Calculated properties

Within rev-vdW-DF2, Al2Ca2Te5 in No. 164 (+1.6% biaxial strain in the (0001) plane, other dimensions held) is found to have a strain energy E_s of 3.822 meV/atom and an average in-plane stress (σ_xx + σ_yy)/2 (tensile > 0) of 1.150 GPa.

Within PET-OMat-S (machine-learned potential), Nb2Ta3C5 in No. 71 (+2.25% biaxial strain in the (010) plane, other dimensions held) is found to have a strain energy E_s of 25.15 meV/atom and an average in-plane stress (σ_xx + σ_yy)/2 (tensile > 0) of 14.93 GPa.